DFT results

| formula | symmetry | system | theory | remark | result |
|---|---|---|---|---|---|
| ZrTiCo2Ge2 | Cm | - | r2SCAN-L | - | density of states within about 0.4 eV of the Fermi energy 0.778 states/eV per atom |
| InGaAs2 | P4/mmm | - | PBEsol | - | density of states within about 0.4 eV of the Fermi energy 0.505 states/eV per atom; mixing energy relative to InAs and GaAs in the Fm-3m structure 40.41 meV per atom |
| V2Ta3Nb2C7 | R3m | O substitutional on C (site 3 of 7), 14.3% O | TM | - | density of states within about 0.4 eV of the Fermi energy 0.476 states/eV per atom |
| Nb2AlC MAX phase | - | Ag substitutional on Al, 1 in 8 | PBEsol | - | density of states within about 0.4 eV of the Fermi energy 0.410 states/eV per atom |
| Ag4Cu | P4/mmm | - | WC | - | density of states within about 0.4 eV of the Fermi energy 0.268 states/eV per atom |
| Nb3WS8 | Cm | Sc substituting for Nb (site 2 of 3), 1 in 9 | LDA | - | density of states within about 0.4 eV of the Fermi energy 0.518 states/eV per atom |
| Ti3FeAl3Si2 | P-62m | vanadium substitutional on Ti, 16.7% V | r2SCAN | doubtful: the average over energy may be far from the value at the Fermi level itself, and can even change the other way | density of states within about 0.4 eV of the Fermi energy 0.674 states/eV per atom |
| Li2CaGe | Fm-3m | - | PBEsol | - | density of states within about 0.4 eV of the Fermi energy 0.119 states/eV per atom |
| CuAl2O4 | Fd-3m | - | AM05 | - | density of states within about 0.4 eV of the Fermi energy 0.498 states/eV per atom; spin polarization P close to the Fermi level -65.09 %; maximum local spin moment 0.630 μB |
| InSb-IV | Cmcm | Mg substitutional on In (site 1 of 2), 1 in 12 | HSE06 | doubtful | density of states within about 0.4 eV of the Fermi energy 0.260 states/eV per atom |
| Ru5Pt7 | Cm | neutral C at an interstitial site, 36-atom cell | r2SCAN+SOC | - | density of states within about 0.4 eV of the Fermi energy 0.967 states/eV per atom |
| In6GaTe4Se3 | Cm | neutral antisite Se on the Te sublattice (site 2 of 4), 42-atom cell | optB88-vdW | - | density of states within about 0.4 eV of the Fermi energy 0.392 states/eV per atom |
| FeSi2 | P4/mmm | Pt substitutional on Si, 25% Pt | WC | - | density of states within about 0.4 eV of the Fermi energy 0.797 states/eV per atom |
| Sr4Mg3 | Cmmm | Zn substituting for Mg, 1 in 12 | HSE12 | - | density of states within about 0.4 eV of the Fermi energy 0.820 states/eV per atom |
| YAu2Ga2 | Cmme | Si substitutional on Ga (4-fold site), 1 in 12 | PBEsol | - | density of states within about 0.4 eV of the Fermi energy 0.425 states/eV per atom |
| RhCuAl2 | Fm-3m | Si substituting for Al, 1 in 16 | PBEsol | - | density of states within about 0.4 eV of the Fermi energy 0.364 states/eV per atom |